Calculated properties

Within DFT (PBEsol), NaMn₂InTe₄ [I4̄2m] is found to have an orientationally averaged effective hole mass (harmonic average) of 1.384 m0 and a largest on-site spin moment of 4.433 Bohr magnetons.

ordered PbGe₀.₅Sn₀.₅ [P3m1] was studied in DFT (r2SCAN), where its D(E) averaged from about 0.2 eV below to about 0.2 eV above EF equals 0.219 states/eV per atom and its mean Fermi velocity ⟨vF⟩ equals 4.134 10⁵ m/s.

Within HSE06@PBE, a 2D sheet of BiSb₅Se₉ (ΔL/L0 = +2.4% along the in-plane direction orthogonal to a shortest lattice vector, other dimensions clamped) is found to have a calculated lowest direct bandgap of 1.224 eV.

Within PET-OMAD-S+D3(BJ) (machine-learned potential), ordered W₀.₂₅Mo₀.₇₅S₂ [Cm] is found to have an average volume per atom of 16.2 Å^3/atom.